Calculated properties

- perovskite BaZrO3 with 1 Sc for Zr and 1 F for O in 8 formula units, lowest arrangement found, stress-free, space group Pm: r²SCAN+rVV10 (remark: not checked against measurements; its symmetry isn't settled) average bond length at the Ba sites 2.956 Å, shortest Ba–X bond (X = any bonded atom) 2.856 Å, effective coordination number of Ba 11.8, max. Ba displacement from ideal site 0.05 Å, average bond length at the Zr sites 2.095 Å, shortest Zr–X bond (X = any bonded atom) 1.974 Å
- rutile (titanium dioxide), Re at the Ti position, net charge +3 e: DFT (r2SCAN) mean Bader charge per atom for 5 O atoms lying 1.9 Å from the defect center -1.06 e, net atomic charge from Bader analysis for one O atom 2.0 Å from the center of the defect -1.12 e, mean Bader charge per atom for 2 Ti atoms lying 3.1 Å from the defect center 2.32 e, mean Bader charge per atom for 7 O atoms lying 3.5 Å from the defect center -1.16 e, net atomic charge from Bader analysis for one Ti atom 3.7 Å from the center of the defect 2.34 e, mean Bader charge per atom for 2 O atoms lying 4.6 Å from the defect center -1.14 e
- InGaZnO4, recoiling O atom, layered, Ga/Zn-ordered structure, axes b < a < c, bonded to 2 Ga and 2 Zn, 182-atom cell at 0 K, kicked along [0.73 1 0.09], 38° from pointing at a bonded neighbour, on a line that passes 0.5 Å from the O atom 3.2 Å ahead: r²SCAN molecular dynamics (remark: this method missed its lab check in oxides; may be off, as a trajectory didn't conserve energy well; may depend on the k-points and the cell's size; from the kinematics of one head-on collision with a free atom) lowest H ion impact energy that can deliver the threshold recoil for any residual damage 67.3 eV, lowest He ion impact energy that can deliver the threshold recoil for any residual damage 23.4 eV, lowest B ion impact energy that can deliver the threshold recoil for any residual damage 15.6 eV, lowest F ion impact energy that can deliver the threshold recoil for any residual damage 15.1 eV, lowest Ar ion impact energy that can deliver the threshold recoil for any residual damage 18.4 eV, lowest As ion impact energy that can deliver the threshold recoil for any residual damage 25.9 eV
- niobium diboride [P6/mmm], interstitial vanadium diffusion: RPBE on r²SCAN geometries (remark: not checked against measurements) migration barrier within the (001) plane 1.40 eV, migration barrier in all three dimensions 1.93 eV, highest saddle-point energy along the V diffusion path relative to bulk V 9.17 eV, relative energy of the true interstitial configuration, referenced to the most stable configuration with the atom on a host site 1.01 eV, direct interstitial hopping barrier (no intermediate substitutional configuration) 0.40 eV
- orthorhombic antimony triselenide [Pnma], interstitial W atom: DD-RSH-CAM (remark: a lower state may be missing; spin-orbit coupling matters here, and is left out; less sure for a partly filled d or f shell; a charge may not be stable; this method missed its lab check) (5+/4+) charge transition level above the VBM 0.42 eV, (5+/4+) charge transition level below the CBM 0.95 eV, (4+/3+) charge transition level above the VBM 0.45 eV, (4+/3+) charge transition level below the CBM 0.92 eV, (-/2-) charge transition level above the VBM 1.09 eV, (-/2-) charge transition level below the CBM 0.28 eV
- a-InGaZnO (In:Ga:Zn = 1:1:4), In atom (neighbours O at 2.03, 2.15, 2.19 and 2.26 Å; H at 1.78 Å; nearest metal Zn at 3.00 Å; 1.78 Å from the defect) at an O vacancy with one H 2.5 Å away (charge 0; as H on metal; the missing O was bonded to 1 In, 1 Ga and 2 Zn; the metals nearest to the vacant site are Ga at 1.8 Å, Zn at 2.1 Å, In at 2.4 Å, Zn at 2.5 Å and Ga at 3.3 Å): LAK on r²SCAN geometries (remark: a learned potential made the glass; this form is never the stable one in HSE06) integrated s spin density within the atom's PAW sphere -0.003 electrons, atomic p spin population (PAW sphere) 0.000 electrons, d spin density integrated over the atom's PAW sphere 0.004 electrons
- gallium arsenide, Si at the Ga position adjacent to Cu at the Ga position, charge -1, atom: As with 1 Cu at 2.37 Å, 1 Si at 2.37 Å and 2 Ga at 2.46 Å, 2.4 Å from the defect: DFT (r2SCAN) ground-state q_Bader(As) -0.66 e, change in As Bader charge relative to the perfect crystal 0.01 e
- amorphous gallium-zinc oxide (2:1 Ga:Zn), Ga atom (bonded to 4 O; 3.22 Å from the defect) at an O vacancy (charge +2; the missing O was bonded to 2 Ga and 1 Zn; nearest metals Zn at 1.9 Å, Ga at 2.5 Å, Ga at 2.8 Å, Ga at 2.8 Å and Ga at 3.2 Å): DFT (r2SCAN) (remark: not checked against measurements; a learned potential made the glass; without the cell's charged background, about 0.2 eV higher per unit of positive charge; with the core hole its sign may differ) Ga 1s BE shift (initial state only) vs. mean Ga BE of the defect-free film -0.05 eV, initial-state contribution to the Ga 1s binding energy shift, referenced to the same atom with no defect present 0.04 eV
- polar orthorhombic (Pca21) Hf0.5Zr0.5O2 with La on 6.25% of the cation sites and H on 3.12% of the anion sites, fully relaxed Hf15Zr15La2O62H2 supercell, one special quasi-random structure: DFT (LDA) tr(ε^S)/3 (static, relative) 23.0, static dielectric tensor component ε_11 at fixed strain, with 1 along the long axis a 20.2, ε_22^S (static) 24.7, ε_c at fixed strain (static, polar axis) 24.1
- gas-phase proton-transfer reaction SiH3N(CH3)2 + PH3 → CH3N(CH3)SiH2PH2 + H2: ωB97M-V//ωB97X-D3(BJ) Eckart transmission coefficient for the highest-energy transition state at 100 °C 2.9, Eckart transmission coefficient for the highest-energy transition state at 200 °C 1.8, Eckart transmission coefficient for the highest-energy transition state at 300 °C 1.5, Eckart transmission coefficient for the highest-energy transition state at 400 °C 1.3
- baddeleyite-type hafnia, O vacancy adjacent to W at the Hf position, O sublattice position coordinated by 4 Hf atoms, mean separation 2.20 Å, total spin magnetization 2 μB (charge state +2), 1 μB (charge state +1), metastable state of the +2 defect: hybrid DFT (HSE06) (remark: such values missed their lab check) spectral width of the emission at T = 0 K (e⁻ capture, initial q = +2) 0.48 eV
- α-cristobalite SiO2(101) with 4.9 single Si-OH groups per nm², reaction O-Hf(C5H5)2Me* + H2O → O-Hf(C5H5)2(OH)* + CH4 (co-reactant's ligand exchange; following O-H* + HfCp2Me2 → O-Hf(C5H5)2Me* + CH4; the grafted Hf is bonded to one O of the surface), surface supercell of 1.63 nm²: HSE06-D3(BJ)//r²SCAN+rVV10 (remark: not checked against measurements) ΔE_ads before reaction (negative if bound) -0.67 eV, reaction energy from separated reactants to separated products -1.68 eV, product-complex energy relative to the separated reactants (products adsorbed, not yet desorbed) -1.89 eV, E_des (product) 0.20 eV